Calculated properties

crystal; space group; theory; result; observed
LaSrAsTe; R3m, no. 160; r2SCAN+rVV10; "density 5.39 g/cm³; energy above competing phases 73 meV/atom; cohesive energy 4.80 eV/atom"; -
PbCr2S4; Fd-3m; r2SCAN meta-GGA; "density 4.79 g/cm³; cohesive energy 3.92 eV/atom"; PbCr2S4 (hexagonal): density 4.756 g/cm³ (calculated from measured lattice parameters, X-ray density)